DFT results

tetragonal LaMnZn2 (P4/mmm) by SevenNet-l3i5 (machine-learned potential) => bulk modulus B_0 55 GPa
Bi2Sb2Se3Te3 (Cm) by PET-MAD-S 1.6+D3(BJ) (machine-learned potential) => cell volume per atom 31 Å³ per atom
rhombohedral FeVO3 (R3c), biaxial ε_∥ = +1.5%, (0001) plane by SevenNet-l3i5 (machine-learned potential) => cell volume per atom 11 Å³ per atom
tetragonal W2SeO9 (P4/mmm) by PBE => mass density 5.963 g/cm^3, average nearest-neighbor distance 1.891 Å, cell parameter a 3.810 Å, unit cell dimension c 11.33 Å, average nearest-neighbor distance at the 6-coordinate Se site 1.887 Å
monoclinic Ge3C (Cm) by PET-MAD-S 1.6 (machine-learned potential) => θ_D from the mean sound velocity 435.9 K
Cd2HgZnS4 (P3m1), -0.8% biaxial strain in the (0001) plane by HSE06@PBE => computed electronic band gap 1.6 eV
hexagonal ZrMoN2 (P-6m2), biaxial ε_∥ = +0.75%, (0001) plane by PBE => cell volume per atom 11 Å³ per atom
hexagonal OsBC (P-6m2) by PBE => E_f 0.8 eV per atom
monoclinic CuMn2BiSe4 (Cm) by PBEsol => total magnetic moment per atom 0.0 μB/atom
rhombohedral GeZnTe2 (R-3m) by r2SCAN => density of states N(E) averaged over approximately E_F ± 0.2 eV 0.270 states/eV per atom, Fermi-surface average of v_F 6.815 10⁵ m/s
tetragonal Co6Zn2BN (P4/mmm) by PBE (remark: doubtful) => maximum local spin moment 0.617 Bohr magnetons
hexagonal AuCo2Sn (P-6m2), spins antiparallel between neighbouring (10-10) planes by PBE => computed electronic band gap 0.0 eV
tetragonal ordered AgAl0.5Ga0.5S2 (I-4) by LDA => θ_D from the mean sound velocity 275.7 K
HfZrO4 (Cmmm), at 4 GPa by HSE06@PBE => computed electronic band gap 5.7 eV
monoclinic ordered In0.2Al0.8P0.5Sb0.5 (Cm) by HSE06@PBE => computed electronic band gap 1.1 eV
monoclinic ordered ScGa0.5Al0.5O3 (Cm) by mBJ => computed minimum vertical band gap 4.524 eV
orthorhombic tantala (Pmm2), -1.5% strain applied along the [100] axis by PBE => computed electronic band gap 2.0 eV [observed: unstrained Ta2O5 (phase not stated): band gap 3.9 eV]
ZrVN2 (P4/mmm) by r2SCAN (remark: doubtful) => cell volume per atom 11 Å³ per atom
hexagonal Mo3SnTe8 (P-6m2) by LDA => computed electronic band gap 0.0 eV
tetragonal Sr2BiTaO6 (P4/mmm) by PBE => E_f -2.3 eV per atom
monoclinic ordered Hf0.5Zr0.25Ti0.25O2 (Cm), +3% axial strain along [001] at fixed cross-section by PET-OMat-S (machine-learned potential) => strain energy 11.86 meV atom⁻¹, σ_uniaxial (tensile > 0) 8.604 GPa
cubic potassium hexabromoselenate (Fm-3m), biaxial ε_∥ = -1%, (001) plane by PBEsol => effective mass of electrons 0.30 m_0
orthorhombic Ba2Nb2O7 (Cmc21) by SevenNet-l3i5 (machine-learned potential) (remark: without LO-TO splitting) => highest phonon wavenumber at q = 0 (without LO–TO splitting) 834 cm^-1
CsCl-type LiPb by PBE => mass density 7.852 g/cm^3, average nearest-neighbor distance 3.087 Å, cell parameter a 3.564 Å, average nearest-neighbor distance at the 8-coordinate Pb site 3.087 Å [observed: a = 3.52 Å (CsCl type)]